Calculated properties

Task: estimate the DFT (r2SCAN) result for interstitial carbon (C_i) in Ga3ZnCa2 in Cm, no. 8.
Answer: binding energy of a single interstitial C atom -2.02 eV, volume occupied by a single inserted C atom 8.6 Å^3 and C-induced change in net cell magnetic moment (one atom added) 0.00 μ_B

Task: estimate the r2SCAN+U result for SnZr2O6 in C2/m, no. 12.
Answer: cell volume per atom 11.6 A^3/atom

Task: estimate the RPBE result for the (103) surface of BaRu4Sn6 in I-42m.
Answer: specific surface energy 0.96 J m-2

Task: estimate the band alignment in G0W0 (on r2SCAN's bands) result for a PbCa3Se4(01-18) slab in R-3m, no. 166 (remark: about 0.6 eV more on a face of like energy).
Answer: ionization energy (G0W0) 5.39 eV and EA (G0W0, most stable surface) 2.36 eV

Q: What does DFT (r2SCAN) give for ScHf4TaGe4 in P4/m?
A: The rigidity modulus is 90 GPa and the Young's modulus is 222 GPa.

Task: estimate the hybrid DFT (HSE06) result for Ge3SiO8 in P3_221, no. 154.
Answer: theoretical E_gap 5.86 eV

Task: estimate the DFT (r2SCAN) result for Zn15Ag2Th2 in R-3m, no. 166.
Answer: rigidity modulus 58 GPa and Young's modulus 147 GPa

Task: estimate the DFT (r2SCAN) result for Ti2ScO5 in C2/c, no. 15 (remark: the magnetic order is undecided).
Answer: largest site-resolved magnetic moment 0.34 μ_B, saturation magnetisation μ_0M_s 0.13 T, Fermi-level spin polarization magnitude 100 % and E(lowest non-FM order) − E(FM) 3 meV per magnetic atom